[scalar-relativistic CCSD(T)] isolated Zn⁰–Re⁰ atom pair, ΔE = E_pair − ΣE_atom, lowest electronic state identified (remark: not checked against measurements; lacks spin-orbit coupling, which matters here): energy relative to the separated atoms at R = 1 Å = 166.2 eV, energy relative to the separated atoms at R = 1.1 Å = 105.2 eV, energy relative to the separated atoms at R = 1.2 Å = 67.50 eV, energy relative to the separated atoms at R = 1.3 Å = 44.22 eV, energy relative to the separated atoms at R = 1.6 Å = 13.19 eV, energy relative to the separated atoms at R = 1.8 Å = 6.173 eV
[r²SCAN] cubic zirconium nitride (ZrN) (Fm-3m), Ni substituting for Zr (Ni_Zr), rich limits from the elemental reference phases or the onset of spontaneous vacancy formation, neglecting secondary compound phases (remark: not checked against measurements): Ni impurity formation energy in the Zr-rich limit, referenced to bulk Ni = 3.30 eV, Ni impurity formation energy in the N-rich limit, referenced to bulk Ni = 1.08 eV
[HSE06-D3(BJ)//r2SCAN+rVV10 with a CCSD(T) cluster correction] SiO2(101) surface in the α-cristobalite phase with a silanol number of 4.9 OH/nm² (single silanols), etch step (*O)3Si(OCH3) + HCl(g) → (*O)2SiCl(OCH3) + *OH (HCl breaking the Si-O back bond), cell area 1.63 nm² (remark: not checked against measurements): pre-reaction adsorption energy (negative = favorable) = -0.35 eV, ΔE_rxn from isolated reactants to product = 0.95 eV
[ωB97M-V/SMD//B3LYP-D4] the intermediate in the aqueous cleavage of the Si-O bond of Si(CH3)(OH)2-OSi(OH)3 (a cluster model of a low-k organosilicate) by H3PO4, 3 further explicit waters, etchant at 1 mol/L, associative path; at this point: adduct: Si–O(leaving group) Wiberg bond index = 0.64, IAO charge on the central Si atom = 1.78 e, partial charge on the leaving oxygen from intrinsic atomic orbital analysis = -1.01 e
[r2SCAN-D4//ωB97X-D3(BJ)] POBr⁻ + O dissociation channel of electron attachment to an isolated PO2Br molecule (remark: not checked against measurements): 0 K thermochemical limit for the reaction = 3.40 eV
[rev-vdW-DF2] MoF on Si-terminated tetragonal MoSi2(112) with 12.1 preadsorbed F atoms per nm², supercell area of 1.24 nm² (remark: this method missed its lab check on clean surfaces; the surface itself rearranges; an adsorbed state may be short-lived; may include a further rebuilding of the surface): weakening of adsorption relative to the clean surface (positive if weaker) = 0.78 eV
[r2SCAN on HSE06 geometries] diamond cubic Si (Fd-3m), pair made of substitutional In and substitutional Zn (In_Si–Zn_Si), charge 0, spin 1/2, about Cs symmetry, nucleus: Si with 4 Si at 2.35 to 2.36 Å, 3.79 Å from the atom with the most spin, mean of 2 alike (remark: the cell is far too small for this state; the isotropic part lacks core polarization): A_iso(²⁹Si) = -6.31 MHz, axial spin-dipolar term b of the ²⁹Si A-tensor (A∥ = a_iso + 2b) = -2.85 MHz
[r2SCAN+rVV10//rev-vdW-DF2] reaction Ir(CH2CHCH2)(CO)3(g) + 1/2 H2(g) → Ir(s) + CH3CHCH2(g) + 3 CO(g) (remark: this method missed its lab check, putting depositions too far uphill): ΔE_rxn (electronic) = 1.48 eV, ΔG_rxn (200 °C, each gas at 1 bar) = -0.37 eV, ΔG_rxn (300 °C, each gas at 1 bar) = -0.74 eV, ΔG_rxn (400 °C, each gas at 1 bar) = -1.10 eV
[rev-vdW-DF2] Mo–ligand bond scission in Mo((CH3)3CN)* forming Mo* and (CH3)3CN* on Mo5Si3(110) with Si termination (remark: this method puts whole depositions too far uphill): ΔE_rxn (species adsorbed separately) = 0.39 eV
[r2SCAN ΔSCF on r2SCAN+rVV10 geometries] bare a-InGaZnO4, surface Zn atom (bonded to H and 3 O; 0.9 Å below the adsorbate-free surface's top heavy atom) beside intact adsorbed SiHCl3, surface coverage 0.86 nm⁻² (remark: its lab check passed, but had no case like this; one small patch, and a learned potential made the glass; partly dissociated, with a bond stretched by over 18%; at best metastable, as a reacted form is lower): Zn 2p3/2 binding energy shift relative to the substrate peak = 1.30 eV, Zn 2p3/2 core-level shift excluding final-state screening, relative to the same line of the substrate = 1.31 eV, core-hole screening contribution to the Zn 2p3/2 BE shift relative to the substrate signal = -0.01 eV
[r²SCAN] an O vacancy with added S near the interface of amorphous Al2O3 on amorphous InGaZnO4, 0.7 Å into the amorphous InGaZnO4 from interface 2 (remark: one site in one model; one charge is only metastable; the glass itself may hold the carrier; includes a wider rearrangement of the stack; an unsure charge correction; the same calculation in HSE06 missed its lab check): trap energy ET − EV for the +4/+3 transition, with respect to the a-InGaZnO4 valence band = 2.32 eV
[r2SCAN+rVV10] free-standing (100)-cut membrane of rutile-structured TiO2 (P42/mnm) comprising 6 cationic layers, both in-plane lattice parameters strained by -2%, bare faces (remark: not checked against measurements): effective CN in cation plane 1, numbered from the surface inward and averaged over both faces = 4.6, effective CN in cation plane 2, numbered from the surface inward and averaged over both faces = 5.8, effective CN in cation plane 3, numbered from the surface inward and averaged over both faces = 5.9